formula & system & method & remark & E_seg at the most stable segregation site, relative to a substitutional site in bulk RuAl (negative if bound) [eV] \\
\hline
Ta substituting for Ru at the Σ3 (111)[1-10] symmetric tilt grain boundary in CsCl-type RuAl & one solute atom per 0.62 nm² & PBEsol & not checked against measurements & -0.51 \\